An O atom (neighbours In at 2.09 Å (which has 5 O), In at 2.12 Å (5 O), In at 2.24 Å (6 O), In at 2.50 Å (5 O); 2.54 Å from the defect) at interstitial H (charge -1; as H on metal; nearest metals In at 1.8 Å, In at 2.2 Å, In at 2.8 Å, In at 3.0 Å and In at 3.3 Å) in amorphous indium-zinc oxide (5:1 In:Zn) was studied in LAK ΔSCF on r²SCAN geometries (remark: not checked against measurements; a learned potential made the glass; the structure isn't a minimum in HSE06; usually not the lowest form at this charge; without the cell's charged background, about 0.2 eV higher per unit of positive charge), where its O 1s BE shift vs. mean O BE of the defect-free film equals -0.22 eV.